Simulation summary

formula  case  method  remark  nuclear quadrupole coupling constant C_Q of ¹⁷O [MHz]  asymmetry parameter of the nuclear quadrupole interaction
a-InGaZnO₄  O atom (bonded to 1 Ga and 3 Zn at 1.87 to 2.15 Å), melt-quench model no. 2, without defects  r2SCAN meta-GGA  such values missed their lab check; a learned potential made the glass  2.59  0.87